Simulation summary

Calculations on Ca3Au5 intermetallic (space group P-62m, hexagonal) with r²SCAN yield a states at the Fermi level of 0.30 per eV per atom. Calculations on Ni21Sb2P6 (space group Fm-3m, cubic) with r²SCAN yield a states at the Fermi level of 0.52 per eV per atom. With r²SCAN, we obtain for Y3Ni2In4 intermetallic (space group P-6, hexagonal) a states at the Fermi level of 0.34 per eV per atom. Calculations on YSc5Cu6 (space group Immm) with r²SCAN yield a states at the Fermi level of 0.63 per eV per atom.